Computed values

SevenNet-l3i5 (machine-learned potential) predicts that B₆AsP₂Sb₃ [P31m] has a volume of 14.9 A^3/atom. DFT (PBEsol) predicts that the (110) face of ordered Hf₀.₅Ti₀.₅O₂ [I4₁md] (9.4 Å slab) has a mean nearest-neighbour distance of 1.893 Å, a distance between the top and bottom atomic planes of the slab of 9.048 Å and a shortest interatomic contact of 1.804 Å. r2SCAN meta-GGA gives the (010) face of Cd₂Hg₃Se₂Te₃ [Cm] (9.2 Å slab) a calculated Eg of 1.18 eV. DFT (PBEsol) gives the neutral Te vacancy (site 2 of 2) in ordered CdSe₀.₅Te₀.₅ [R3m] (32-site supercell, all Δμ = 0 relative to the elemental phases) (remark: doubtful: it includes the strain energy of another functional's geometry) a formation enthalpy of 2.65 eV. DFT (PBEsol) gives the (101) face of BaCr₂As₂ [I4/mmm] (11.5 Å slab) (remark: not the ground state) a magnetic moment of 1.04 Bohr magnetons per atom. revPBE gives Zn₂SO [P4/mmm] a volume of 14.0 A^3/atom. r2SCAN meta-GGA gives a neutral H interstitial in HInO₂ [Pmn2₁] (32-site supercell, all Δμ = 0 relative to the elemental phases) a formation enthalpy of 1.43 eV. DFT (PBE) gives Ge at the Sb position in Ga₂AlAs₂Sb [Pmn2₁] (substituted fraction x = 1/4) (remark: doubtful: it includes the strain energy of another functional's geometry) a ΔE_sub of 0.62 eV. DFT (PBE) gives the (010) face of PbGeO₄ [Cmmm] (10.3 Å slab) a mean nearest-neighbour distance of 1.982 Å, a distance between the top and bottom atomic planes of the slab of 9.292 Å and a shortest interatomic contact of 1.855 Å. DFT (PBE) gives the (11-20) surface of Co2AlSi2 [P-3m1] (7.8 Å film) (remark: doubtful: it includes the strain energy of another functional's geometry) a surface energy per unit area of 1.71 J/m2. r2SCAN meta-GGA gives the (010) face of ordered Hf₀.₅Zr₀.₅O₂ [P2₁/c] (9.8 Å slab) an E_vac − E_VBM of 8.00 eV. DFT (PBEsol) gives ordered PdTe₀.₅Se₁.₅ [P2₁] an E_f of -0.30 eV per atom. DFT (PBEsol) gives the (101̄0) face of ZrSiC₂ [P6₃mc] (8.6 Å slab) a surface energy per unit area of 1.30 J/m2. DFT (PBEsol) gives B substituting for C in Si3C [R-3m] (1 in 8) a density of states within about 0.4 eV of the Fermi energy of 0.175 states/eV per atom. DFT (PBE) predicts that the (11-20) surface of SiGe [P3m1] (4.0 Å film, hydrogen-capped) has a slab thickness between the outermost non-H nuclei of 2.008 Å and a shortest distance between non-H atoms of 2.355 Å. DFT (PBE) gives the (11-20) surface of TaNbN2 [P-6m2] (4.5 Å film) a density of states within about 0.2 eV of the Fermi energy of 0.706 states/eV per atom. DFT (PBE) gives N substituting for O (site 1 of 2) in HfZrSi2O8 [I-4] (1 in 16) a unit-cell edge length a of 4.778 Å, a lattice parameter c of 10.62 Å, a mean shortest interatomic distance from the doping site of 1.741 Å and a volume change per atom of 0.828 %. DFT (PBE) predicts that MoOS [Cmmm] has a density of states within about 0.2 eV of the Fermi energy of 0.496 states/eV per atom. optB88-vdW predicts that a neutral Zn-on-Mg antisite in ordered Mg₀.₅Zn₀.₅O [P3m1] (36 atoms/cell) has a calculated widest band gap in the vicinity of the Fermi level of 1.801 eV and a calculated occupied-unoccupied gap of 1.801 eV. Measurements on Mg0.5Zn0.5O (alloy) find a band gap of 4.5 eV (film, metastable solid solution). MACE-MPA-0 (machine-learned potential) predicts that the (010) face of ordered RuP₀.₅As₀.₅ [Pmc2₁] (19.5 Å slab) has a surface energy per unit area of 1.76 J/m2. SevenNet-l3i5 (machine-learned potential) gives the (100) face of ordered Hf₀.₅Ti₀.₅Si [Pmn2₁] (3.7 Å slab) a surface energy per unit area of 1.98 J/m2. MACE-MPA-0 (machine-learned potential) gives a neutral O vacancy (site 1 of 4) in CaPbTi2O6 [Pmm2] (30-atom cell, from the pure elements) (remark: doubtful: it relaxed to a cell whose proportions differ from the given one's by over 8%) a formation enthalpy of 4.99 eV. RPBE gives Mg4ZnO5 [Immm] an electron band mass of 0.34 m_e. DFT (PBEsol) gives Li₃AgCl₄ [Pm3̄m] a total (electronic + ionic) dielectric constant of 21.1.